Calculated properties

r2SCAN run on monoclinic CoF5Mg (C2/c), neutral F vacancy (site 3 of 3), 28-site supercell, all Δμ = 0 relative to the elemental phases (remark: not the ground state) finished: ΔEf = 2.85 eV
HSE06 run on BrLi, film with its surfaces parallel to the (11-20) planes, thickness ≈ 8 Å finished: electron affinity = 1.84 eV
PBEsol+D3(BJ) run on tetragonal H4N2Sr (I41/amd), (001) face, thickness t = 13.6 Å finished: calculated Eg = 2.03 eV
GAM run on monoclinic Al3InP3Sb (Pm) finished: hole effective mass (harmonic mean over directions) = 0.260 m0, Hill-averaged shear modulus GH = 40.66 GPa, Young's modulus E in the Hill approximation = 100.6 GPa, Γ-point frequency of the computational cell's topmost phonon branch = 413.1 1/cm, Poisson's ratio from the Hill-averaged bulk and shear moduli = 0.237, empirically predicted hardness HV = 6.139 GPa
LDA run on Sc8C2O (C2/m), (110) surface, 5.6 Å film finished: electronic density of states near the Fermi level (within about 0.2 eV) = 1.345 states/eV per atom
r2SCAN run on Ta6Nb2CN3 (P2/m) finished: electronic density of states near the Fermi level (within about 0.4 eV) = 0.398 states/eV per atom
PBEsol run on Pu2Ir3Rh3B4 (P6/mmm), Sc substituting for Pu (next to 6 B, 2 Pu and 12 Rh), 1 in 4 finished: electronic density of states near the Fermi level (within about 0.4 eV) = 1.027 states/eV per atom, DOS spin polarization near EF = 63.89 %, net spin magnetization integrated over the cell = 14.81 Bohr magnetons, largest atomic spin magnetic moment = 4.730 Bohr magnetons
LDA run on hexagonal BCNa (P63/mmc), (11-20) face, thickness t = 7.0 Å (remark: doubtful: it includes the strain energy of another functional's geometry) finished: surface energy σ = 1.73 J/m²